Calculated properties

The reaction Zr* + 4 F* + 2 NMe3(g) → Zr vacancy + ZrF4(NMe3)2(g) at a top Zr atom (originally bonded to 6 F; already out on the surface, 6.4 Å from its lattice site) on fluorinated (-111) facet of m-ZrO2 carrying 18.0 F per square nanometre (surface: rebuilt, cell area: 1.33 nm²) was studied in r²SCAN+rVV10 (remark: not checked against measurements; the surface has many rebuilt forms, and lower ones may exist; the surface is metastable, as it has a lower form), where its overall reaction energy, normalized per atom removed equals 0.31 eV.

The reaction Ga* + 3 F* + 2 Si(CH3)3(OCH3)(g) → GaF(OCH3)2(g) + 2 SiF(CH3)3(g) at the added Ga atom (originally bonded to 6 F) on GaF3(01-12) with a single GaF3 unit added (surface area of 2.01 nm² per cell) was studied in rev-vdW-DF2//r²SCAN+rVV10 (remark: r2SCAN+rVV10 missed its lab check on which materials etch), where its overall reaction energy, normalized per atom removed equals 1.57 eV.

The reaction La* + 3 Cl* + 3 HNMe2(g) → La vacancy + La(NMe2)3(g) + 3 HCl(g) at a top La atom (originally bonded to 8 Cl) on LaCl3(10-10) surface (surface area of 1.96 nm² per cell) was studied in r²SCAN+rVV10 (remark: this method missed its lab check on which materials etch), where its overall reaction energy, normalized per atom removed equals 9.35 eV.

The reaction Sn* + 4 F* + 4 SiBr4(g) → Sn vacancy + SnBr4(g) + 4 SiFBr3(g) at a top Sn atom (originally bonded to 6 F) on SnF4(001) surface (surface area of 1.65 nm² per cell) was studied in HSE06-D3(BJ)//r²SCAN+rVV10 (remark: r2SCAN+rVV10 missed its lab check on which materials etch), where its overall reaction energy, normalized per atom removed equals -0.20 eV.